Task: estimate the SevenNet-0 (machine-learned potential) result for ordered SrHf0.5Ti0.5O3 (No. 87) (remark: doubtful: the cell and its end members may not have kept one structure).
Answer: energy of mixing from SrHfO3 and SrTiO3 in the I4/mcm structure 8.221 meV/atom